First-principles data

HfNb2TaN4 in P3m1 by LDA → N(E) within ~0.2 eV of E$_F$ 0.180 states/eV per atom
HfMnN$_2$ in P3m1, trigonal by PBEsol → N(E) within ~0.2 eV of E$_F$ 0.754 states/eV per atom, Fermi-surface average of v$_F$ 2.338 10⁵ m/s, G$_H$ 93.70 GPa, aggregate Young's modulus Y (VRH) 251.6 GPa, single-crystal elastic constant C11 419.9 GPa, single-crystal elastic constant C12 168.0 GPa
Al$_2$In$_3$Ti$_3$ in P-62m, hexagonal by vdW-DF3-opt2 → N(E) within ~0.2 eV of E$_F$ 0.883 states/eV per atom
InPd$_5$P in P4/mmm, tetragonal, with the lattice vectors of Ni$_5$InP by vdW-DF2 → N(E) within ~0.2 eV of E$_F$ 0.128 states/eV per atom
GaAlZr$_4$ in I422, tetragonal by HSE06 → N(E) within ~0.2 eV of E$_F$ 0.787 states/eV per atom
Pd$_3$W$_2$Nb in P4/mmm, tetragonal by r²SCAN → N(E) within ~0.2 eV of E$_F$ 0.623 states/eV per atom, orientationally averaged unscreened plasma frequency 5.801 eV, in-plane Drude plasma frequency 6.005 eV, orientation-averaged ρλ product 9.428 10⁻¹⁶ Ω m², in-plane ρλ product 8.726 10⁻¹⁶ Ω m²
CuCo$_2$Nb in Fm-3m, cubic, (001) plane strained biaxially by +1.5%, remaining dimensions unchanged by mBEEF → N(E) within ~0.2 eV of E$_F$ 0.346 states/eV per atom, Fermi-surface average of v$_F$ 3.088 10⁵ m/s, strain energy E$_s$ 7.034 meV per atom, average in-plane stress (tensile positive) 6.590 GPa
Zr2SiPTe2 in P-4m2 by r2SCAN+D3(BJ) → N(E) within ~0.2 eV of E$_F$ 0.228 states/eV per atom
CuRhAgSi in F-43m, cubic, with the lattice vectors of IrRhCuSi by PBEsol → N(E) within ~0.2 eV of E$_F$ 0.430 states/eV per atom, Fermi-surface average of v$_F$ 7.505 10⁵ m/s, orientationally averaged unscreened plasma frequency 7.576 eV, orientation-averaged ρλ product 7.159 10⁻¹⁶ Ω m²
Sn2Si3C3 in Pm, +1% biaxial strain in the (100) plane, other dimensions held by HSE06 → N(E) within ~0.2 eV of E$_F$ 0.158 states/eV per atom, strain energy E$_s$ 2.315 meV per atom, average in-plane stress (tensile positive) 2.414 GPa
BiRh$_2$Fe$_2$Ba$_2$As$_3$ in C2, monoclinic by r²SCAN → N(E) within ~0.2 eV of E$_F$ 0.516 states/eV per atom
Pd$_4$GeSi in P4/mmm, tetragonal by HSE06 → N(E) within ~0.2 eV of E$_F$ 0.228 states/eV per atom
MoOBr$_2$I$_2$ in C2/m, monoclinic, under biaxial strain of +1.5% in the (001) plane by HSE06 → N(E) within ~0.2 eV of E$_F$ 0.100 states/eV per atom
Co$_3$ZnY$_2$ in R-3m, rhombohedral by PBEsol → N(E) within ~0.2 eV of E$_F$ 1.219 states/eV per atom, spin polarisation of the electronic states near the Fermi level -53.38 %, G$_H$ 34.40 GPa, aggregate Young's modulus Y (VRH) 93.74 GPa, single-crystal elastic constant C11 181.2 GPa, single-crystal elastic constant C12 109.8 GPa
InZnTi$_4$N$_2$ in P-6m2, hexagonal by BLYP → N(E) within ~0.2 eV of E$_F$ 0.501 states/eV per atom
GaAlBi2 in R3m by vdW-DF3-opt1 → N(E) within ~0.2 eV of E$_F$ 0.064 states/eV per atom
Sn$_2$PtAuPd in P3m1, trigonal by r²SCAN → N(E) within ~0.2 eV of E$_F$ 0.318 states/eV per atom
Rh$_6$Gd$_2$BC in Fm-3m, cubic by LDA+U → N(E) within ~0.2 eV of E$_F$ 0.533 states/eV per atom, spin polarisation of the electronic states near the Fermi level 4.46 %, largest single-site spin moment (m$_{max}$) 6.897 μ_B
PbSi$_4$GeC$_4$ in Cm, monoclinic by r²SCAN → N(E) within ~0.2 eV of E$_F$ 0.124 states/eV per atom
PtSn in P63/mmc, on the lattice of TiSn by r²SCAN → N(E) within ~0.2 eV of E$_F$ 0.377 states/eV per atom, Fermi-surface average of v$_F$ 9.589 10⁵ m/s
MoSi in P2$_1$3, cubic by SCAN → N(E) within ~0.2 eV of E$_F$ 0.616 states/eV per atom
Mg$_4$LaGe$_3$ in P4/mmm, tetragonal, with the lattice vectors of SrMg$_4$Ge$_3$ by HSE06 → N(E) within ~0.2 eV of E$_F$ 0.213 states/eV per atom
TaIrCoAl in P4mm by MS-B86bl → N(E) within ~0.2 eV of E$_F$ 0.572 states/eV per atom, Fermi-surface average of v$_F$ 4.922 10⁵ m/s
SnAu$_2$MgCa in I-4m2, tetragonal, with the lattice vectors of SrMgAu$_2$Sn by OFR2 → N(E) within ~0.2 eV of E$_F$ 0.519 states/eV per atom
In$_2$PdPtTi$_2$ in P-6m2, hexagonal by rSCAN → N(E) within ~0.2 eV of E$_F$ 0.688 states/eV per atom
AlCuZr$_2$ in I4/mmm, tetragonal by HSE06 → N(E) within ~0.2 eV of E$_F$ 0.459 states/eV per atom, Fermi-surface average of v$_F$ 4.077 10⁵ m/s
MoTi$_3$Si$_2$ in Fmm2, orthorhombic by LDA (VWN) → N(E) within ~0.2 eV of E$_F$ 0.783 states/eV per atom
SnGaTi$_4$N$_2$ in P-6m2, hexagonal, with the lattice vectors of Zr$_4$GaSnN$_2$ by rev-vdW-DF2 → N(E) within ~0.2 eV of E$_F$ 0.710 states/eV per atom
CoB in P6$_3$/mmc, hexagonal by MS2 → N(E) within ~0.2 eV of E$_F$ 0.199 states/eV per atom, Fermi-surface average of v$_F$ 4.523 10⁵ m/s
VNi2Al3 in P4/mmm by PBEsol → N(E) within ~0.2 eV of E$_F$ 0.455 states/eV per atom, G$_H$ 78.86 GPa, aggregate Young's modulus Y (VRH) 204.0 GPa, single-crystal elastic constant C11 259.1 GPa, single-crystal elastic constant C12 95.97 GPa, single-crystal elastic constant C13 145.9 GPa
C15 ZrCo2 in Fd-3m, -0.8% uniaxial strain along [001] by LDA → N(E) within ~0.2 eV of E$_F$ 1.169 states/eV per atom, strain energy E$_s$ 0.560 meV per atom, stress along the uniaxial loading direction (positive for tension) -1.749 GPa
PdPtTi$_6$ in Pm-3, cubic by LDA → N(E) within ~0.2 eV of E$_F$ 1.261 states/eV per atom